{"formula": "TiVRe10N6", "sg": "P3m1", "case": "species: N2, start: crystal", "xc": "DFT (r2SCAN)", "remark": "the crystal is unstable", "reaction energy for N2 evolution [eV per molecule]": -1.10}
{"formula": "tetragonal CaInN", "sg": "No. 129", "case": "species: N2, start: crystal", "xc": "DFT (r2SCAN)", "remark": "the crystal is unstable", "reaction energy for N2 evolution [eV per molecule]": 1.01}
{"formula": "rhombohedral ordered Ti13Ta1.5Nb1.5N16", "sg": "No. 160", "case": "species: N2", "xc": "DFT (r2SCAN)", "reaction energy for N2 evolution [eV per molecule]": 4.64, "weight fraction released as N2 in the first step [%]": 1.8}